Simulation summary

In5PAs2Sb2 in Cm, -1.2% (010) biaxial strain by PET-OMat-S (machine-learned potential) -> mean atomic volume 31 Å³/atom
strontium titanium tin oxide (Sr2TiSnO6) in P4/mmm by GGA-PBEsol (remark: doubtful: it includes the strain energy of another functional's geometry) -> formation energy from the elements -2.7 eV/atom
GeSiN2O in Cm, -3% strain along the [100] axis, no transverse cell relaxation by PET-OMat-S (machine-learned potential) -> total energy per atom referenced to zero strain 6.992 meV/atom, longitudinal stress in uniaxial tension (+) or compression (−) -6.048 GPa
magnesium zinc gallium oxide (MgZnGa4O8) in F-43m, -1.2% (110) biaxial strain by GGA-PBE -> electron band mass 0.25 mₑ
Ga6Sb5As in P3m1 by PBE0 (remark: doubtful: the step to a band edge, which was taken from another method's bands, may not hold here) -> calculated band gap Eg 0.7 eV
Ca4P2O in I4/mmm by GGA-PBEsol -> Voigt–Reuss–Hill shear modulus 46.57 GPa, E_Hill 113.2 GPa, C11 148.2 GPa, C12 21.53 GPa, C13 31.96 GPa
MnNBr in P-6m2 by r2SCANh (remark: not the ground state) -> total magnetic moment per atom 1.3 μB per atom
tantalum niobium nitride (TaNb3N4) in Pmm2 by PET-OMAD-S (machine-learned potential) -> Voigt–Reuss–Hill shear modulus 188.1 GPa, E_Hill 466.4 GPa, Voigt-Reuss-Hill Poisson ratio ν_VRH 0.240, longitudinal sound speed in the polycrystalline material 7.404 km s⁻¹, vt (polycrystal) 4.331 km s⁻¹, Debye temperature from elastic wave velocities 649.3 K